DFT results

wurtzite ZnO with Cd on 8.33% of the cation sites, (0001) film at +1% biaxial strain, one quasi-random Zn44Cd4O48 cell, uniform polarization reversal through the layered hexagonal structure / HSE06 on r2SCAN+rVV10 geometries (remark: not checked against measurements) / switching barrier 229.9 meV per formula unit
decomposition of *CH$_3$OH to *CH$_3$ and *OH on CH$_2$CHCH$_2$-modified Ru(0001) (CH$_2$CHCH$_2$ coverage 2.9 nm⁻²), periodic surface cell of 1.02 square nanometres / harmonic transition-state theory on rev-vdW-DF2 (remark: this method missed its lab check on clean surfaces' barriers; the program warned about an electronic state; a lower path, on which other bonds change too, may exist) / log10 of the forward rate constant in s⁻¹ (200 °C) -4.2 / log10 of the forward rate constant in s⁻¹ (300 °C) -1.3 / log10 of the forward rate constant in s⁻¹ (400 °C) 0.7 / log10 of the backward rate constant in s⁻¹ (300 °C, per site at unit coverages) -8.7 / log10 of the reaction probability per collision from the gas (300 °C, if the layer doesn't block it) -11.6
ferroelectric Pca2_1 Hf$_{0.5}$Zr$_{0.5}$O$_2$(111) film sandwiched between Ru(0001) electrodes under short-circuit conditions, 6 cation planes thick, ordered alloy, hcp Ru strained to fit the film, abrupt single-domain model, polarization counted from cubic fluorite, with Pt in place of the metal of the electrode's first plane at its top interface, polarized away from the top interface, at the interface that the polarization points away from / r2SCAN+rVV10 (remark: not checked against measurements) / areal density of contacts from the film's Zr to the electrode's Pt 8.8 per nm² / shortest length of contacts from the film's Zr to the electrode's Pt 3.22 Å / mean length of contacts from the film's Zr to the electrode's Pt 3.43 Å
cleavage of the Si–O bond by H$_3$PO$_4$ in water for the SiF$_3$-OSiH$_3$ cluster model of SiO$_2$, 4 additional explicit water molecules, 1 M etchant, associative mechanism / ωB97M-V/C-PCM//B3LYP-D4 (remark: this method missed its lab check) / Gibbs energy of the reactant complex relative to the separated reactants (25 °C) 23.0 kJ/mol / Gibbs energy of the first transition state relative to the separated reactants (Si-O forms, 25 °C) 24.9 kJ/mol / Gibbs energy of the first intermediate relative to the separated reactants (adduct, 25 °C) 9.1 kJ/mol / Gibbs energy of the second transition state relative to the separated reactants (Si-O forms, 25 °C) 46.2 kJ/mol / Gibbs energy of the second intermediate relative to the separated reactants (adduct, 25 °C) 16.1 kJ/mol / Gibbs energy of the third intermediate relative to the separated reactants (adduct, 25 °C) 27.9 kJ/mol
amorphous InGaZnO_x (In/Ga/Zn molar ratio 3/1/2), In atom (bonded to 6 O; 3.12 Å from the defect) at an O vacancy with one H 3.6 Å away (charge -1; as H on metal; the missing O was bonded to 3 In and 1 Ga; the metals nearest to the vacant site are Zn at 1.5 Å, Ga at 1.6 Å, In at 2.5 Å, Zn at 2.8 Å and Zn at 3.5 Å) / r2SCAN meta-GGA (remark: not checked against measurements; a learned potential made the glass; it may ionize in a larger cell; metals trap two of the electrons, and in HSE06 such forms are almost never as stable as charge +1; without the cell's charged background, about 0.2 eV higher per unit of positive charge; with the core hole its sign may differ) / initial-state In 1s binding-energy shift (relative to its element's mean in the defect-free film) -0.03 eV / initial-state In 1s binding-energy shift (relative to the same atom without the defect) -0.13 eV
α-cristobalite SiO$_2$(101) surface with 4.9 single silanol groups per nm², N atom (in C6H18N3V; bonded to 2 C and V; one of 3 alike) of the adsorbed product of the step O-H* + V(NMe2)4 → O-V(NMe2)3* + HNMe2, at a coverage of 0.61/nm² / r2SCAN ΔSCF on r2SCAN+rVV10 geometries (remark: its lab check passed, but had no case like this; the product may have lower forms) / core-level N 1s binding energy (from the vacuum level of the adsorbate-free surface, calibrated to one measured line) 403.53 eV
wurtzite ZnO in P63mc, Ru on Zn's site, net spin 5 μB at charge +1 and 4 μB at charge 0 / DD-r2SCAN (remark: such values missed their lab check) / vertical photoionization energy (electron release from charge 0) 1.53 eV / vertical emission energy if radiative (hole capture at charge 0) 1.82 eV
amorphous ternary oxide containing gallium and zinc in a mole ratio of 1 to 5, Zn atom (bonded to 4 O; 2.50 Å from the defect) at an O vacancy holding two H (charge +2; as one H on metal and a hydroxyl; the missing O was bonded to 1 Ga and 3 Zn; nearest metals Ga at 1.7 Å, Zn at 2.1 Å, Zn at 2.1 Å, Zn at 2.3 Å and Zn at 3.4 Å) / r2SCAN meta-GGA (remark: such values missed their lab check; a learned potential made the glass) / quadrupole coupling C_Q of ⁶⁷Zn 27.1 MHz / field-gradient asymmetry η 0.66
hydroxyl-terminated α-Al$_2$O$_3$(0001) at a bridging OH coverage of 15.3 nm⁻², C atom (in a molecule with no bond to the surface; bonded to 3 H and C; one of 2 alike) of intact adsorbed iPrOH, at a coverage of 0.73/nm² / PBEsol ΔSCF on r2SCAN+rVV10 geometries (remark: not checked against measurements) / core-level C 1s binding-energy shift (relative to C bonded to 3 H and C in gaseous iPrOH, a mean over 2 such atoms) -1.09 eV
molybdenum at the coincidence-lattice interface of iridium (111) with the (0001) face of β-phase Si$_3$N$_4$, A = 1.60 nm² per solute, coincidence lattice of 25:3 surface meshes, azimuthal rotation 30°, Si$_3$N$_4$ strained by 3.2% and 3.2% / GGA-PBEsol (remark: the same calculation in r2SCAN missed its lab check; an idealized interface, with no sites tried inside the Si3N4; the fracture surfaces are metastable; includes a transfer of charge that parted faces wouldn't have) / Rice-Wang change in the work of separation per solute atom (negative if embrittling) (solute on the Si3N4 fracture surface) 2.89 eV
hexagonal germanium dioxide, interstitial Zr diffusion, path: the lowest for long-range travel along one line, charge +4 / r2SCAN meta-GGA (remark: a rival form or path lies close; not checked against measurements) / lowest principal value of the saddle's elastic dipole less the ground state's orientation average (positive if it expands the crystal) -4.6 eV / middle principal value of the saddle's elastic dipole less the ground state's orientation average (positive if it expands the crystal) -1.4 eV / highest principal value of the saddle's elastic dipole less the ground state's orientation average (positive if it expands the crystal) 6.6 eV
amorphous ternary oxide containing indium and gallium in a mole ratio of 1 to 1, O atom (bonded to 1 In and 2 Ga; 2.99 Å from the defect) at interstitial H (charge -1; as H on metal; nearest metals Ga at 1.5 Å, Ga at 2.6 Å, Ga at 2.9 Å, In at 2.9 Å and Ga at 3.0 Å) / r2SCAN meta-GGA (remark: not checked against measurements; a learned potential made the glass; usually not the lowest form at this charge; includes a lasting rearrangement of the glass; without the cell's charged background, about 0.2 eV higher per unit of positive charge; with the core hole its sign may differ) / initial-state O 1s binding-energy shift (relative to its element's mean in the defect-free film) 0.21 eV / initial-state O 1s binding-energy shift (relative to the same atom without the defect) 0.05 eV
gaseous Cu(C5H2F7N2)2 (C5H2F7N2 has SMILES N=C(C(F)=C([NH-])C(F)(F)F)C(F)(F)F), from the crystal with space group P42/n, 4 formula units per primitive cell / rev-vdW-DF2 / dipole moment 0.01 D / lowest harmonic wavenumber 15 cm-1 / mean Cu-N bond length 1.942 Å
ZrSiO4 in I41/amd, La on Zr's site next to La on Zr's site, charge -1, spin 1/2, about Cs symmetry, nucleus: La with 8 O at 2.27 to 2.49 Å, part of the defect, 2.39 Å from the atom with the most spin / PBEsol on HSE06 geometries / net spin on the atom (in its Voronoi cell) 0.012 electrons
interstitial O near the a-ZrO$_2$/a-Al$_2$O$_3$ interface, 0.2 Å into the amorphous Al$_2$O$_3$ layer from interface #2, charge-0 geometry bonded to 1 Al + 1 O + 2 Zr, charge--2 geometry bonded to 2 Al + 1 Zr / r2SCAN meta-GGA (remark: one site in one model; a metastable level in HSE06; the defect moves or rebonds away from this site; not converged with the cell's size; its depth differs with its charge; the same calculation in HSE06 missed its lab check) / transition level above valence band of amorphous ZrO2 (-1/-2) 1.05 eV
bare Si$_{0.5}$Ge$_{0.5}$(100) surface, buckled-dimer p(2×2) phase, etch step CHF3(g) → CHF2 (on 1 Ge) + F (on 1 Si) (CHF3 breaking its C-F bond), lateral cell size: 1.22 nm² / r2SCAN+rVV10 (remark: not checked against measurements; one random arrangement of the alloy) / adsorption energy before reaction (negative if bound) -0.26 eV / reaction energy (from the separated reactants to the product) -2.20 eV